Calculated properties

Within r2SCAN, the (0 0 1) surface plane of orthorhombic Au2 Cu3 (#71) (t_film = 14.6 Å) is found to have a mean distance to the closest neighbouring atom of 2.566 angstrom, a slab thickness between the outermost nuclei of 12.81 angstrom and a shortest interatomic distance of 2.499 angstrom.
Within PBEsol, a (001) thin film of Sn1 Zr3 (around 10 angstroms thick, outermost tin swapped out for lead) is found to have a mean distance to the closest neighbouring atom of 2.977 angstrom, a distance between the outermost atomic planes of 8.422 angstrom and a nearest-neighbour distance from a substitution site to the rest of the slab of 3.065 angstrom.
The (1 0 0) surface plane of monoclinic Mo5 W7 (#12) (t_film = 6.7 Å) was studied in r2SCAN, where its mean distance to the closest neighbouring atom equals 2.673 angstrom, its slab thickness between the outermost nuclei equals 4.346 angstrom and its shortest interatomic distance equals 2.668 angstrom.
The (1 1 0) surface plane of tetragonal Ru1 Ti5 (#123) (t_film = 6.4 Å) was studied in r2SCAN, where its mean distance to the closest neighbouring atom equals 2.648 angstrom, its slab thickness between the outermost nuclei equals 4.261 angstrom and its shortest interatomic distance equals 2.571 angstrom.
Within r2SCAN, the (1 1 0) surface plane of monoclinic Ni3 Se4 Te2 (#12) (t_film = 10.8 Å) is found to have a mean distance to the closest neighbouring atom of 2.373 angstrom, a slab thickness between the outermost nuclei of 10.16 angstrom and a shortest interatomic distance of 2.245 angstrom.
Within r2SCAN, the (0 1 0) surface plane of monoclinic B2 Ba2 Ni1 O6 (#12) (t_film = 7.9 Å) is found to have a mean distance to the closest neighbouring atom of 1.648 angstrom, a slab thickness between the outermost nuclei of 7.673 angstrom and a shortest interatomic distance of 1.343 angstrom.
Within HSE06, the (100) surface of RbCaF3 (P4/mbm) (12.5 Å film) is found to have a mean distance to the closest neighbouring atom of 2.335 angstrom, a slab thickness between the outermost nuclei of 11.53 angstrom and a shortest interatomic distance of 2.138 angstrom.
Within r2SCAN, the (10-11) surface of ScFe6Ge6 (P6/mmm) (11.3 Å film) (remark: not the ground state) is found to have a mean distance to the closest neighbouring atom of 2.506 angstrom, a slab thickness between the outermost nuclei of 10.35 angstrom and a shortest interatomic distance of 2.422 angstrom.
The (1 0 0) surface plane of tetragonal Br1 Cl1 Cu1 O2 Sr2 (#107) (t_film = 7.9 Å) was studied in r2SCAN, where its mean distance to the closest neighbouring atom equals 2.405 angstrom, its slab thickness between the outermost nuclei equals 7.076 angstrom and its shortest interatomic distance equals 1.913 angstrom.
A (001) thin film of Ir1 Sc1 Ti1 (roughly 8 angstroms thick, using the ordered phase's crystallographic axes, outermost scandium atoms replaced by zirconium) was studied in PBEsol, where its mean distance to the closest neighbouring atom equals 2.528 angstrom, its distance between the outermost atomic planes equals 6.487 angstrom and its nearest-neighbour distance from a substitution site to the rest of the slab equals 2.612 angstrom.
Within PBEsol, the (11-20) surface plane of rhombohedral Co3 Ni1 Pd3 (#160) (t_film = 5.2 Å) is found to have a mean distance to the closest neighbouring atom of 2.407 angstrom, a slab thickness between the outermost nuclei of 4.152 angstrom and a shortest interatomic distance of 2.288 angstrom.
The (1 1 0) surface plane of cubic Ag1 Cu1 La1 Y1 (#216) (t_film = 10.2 Å) was studied in r2SCAN, where its mean distance to the closest neighbouring atom equals 2.914 angstrom, its slab thickness between the outermost nuclei equals 8.322 angstrom and its shortest interatomic distance equals 2.879 angstrom.